Q: What does r²SCAN give for a Ga atom (bonded to 4 O; 3.29 Å from the defect) at an O vacancy (charge 0; the missing O was bonded to 1 In, 1 Ga and 1 Zn; nearest metals Ga at 1.5 Å, Zn at 1.7 Å, In at 2.1 Å, Ga at 2.8 Å and Ga at 3.3 Å) in low-density amorphous InGaZnO₄ (5.53 g/cm³) (remark: such values missed their lab check; a learned potential made the glass)?
A: The quadrupole coupling C_Q of ⁷¹Ga is 13.8 MHz and the field-gradient asymmetry η is 0.34.